First-principles data

r2SCAN+rVV10 predicts that Sn₃S₄ (C2/m) has a bulk modulus of 40 GPa.

r2SCAN meta-GGA gives YRhSn₂ (Cmcm) a reflectance (450 nm) of 44 %, a reflectance (550 nm) of 46 %, a reflectance (633 nm) of 51 % and a reflectance (650 nm) of 52 %.